Simulation summary

Formula  Space group  System  Theory  Remark  Result
MnP-type NiSi  No. 62  under biaxial strain of -1.6% in the (010) plane  r2SCAN  -  density of states N(E) averaged over approximately E_F ± 0.2 eV 0.227 states/eV per atom
Hf1 Sn1 Te4  -  isolated sheet  RPBE  doubtful  density of states N(E) averaged over approximately E_F ± 0.2 eV 0.297 states/eV per atom
Cs2AuScI6  P4/mmm  -  r2SCAN  doubtful: the k-mesh, or the interpolation on it, may be too coarse  density of states N(E) averaged over approximately E_F ± 0.2 eV 0.106 states/eV per atom
Al4 Ru3  No. 8  -  r2SCAN  -  density of states N(E) averaged over approximately E_F ± 0.2 eV 0.525 states/eV per atom
B1 C1 V1  No. 187  under biaxial strain of -1.2% in the (11-20) plane  RPBE  -  density of states N(E) averaged over approximately E_F ± 0.2 eV 0.599 states/eV per atom; mean Fermi speed 4.603 10⁵ m/s
NbW2C2N  P3m1  -  PBE  -  density of states N(E) averaged over approximately E_F ± 0.2 eV 0.207 states/eV per atom
C1 Si1 Ta1 V1  No. 160  -  LDA (VWN)  -  density of states N(E) averaged over approximately E_F ± 0.2 eV 0.898 states/eV per atom; mean Fermi speed 3.492 10⁵ m/s
white tin (Sn)  -  under biaxial strain of +1% in the (110) plane  vdW-DF-cx  -  density of states N(E) averaged over approximately E_F ± 0.2 eV 0.483 states/eV per atom; mean Fermi speed 12.58 10⁵ m/s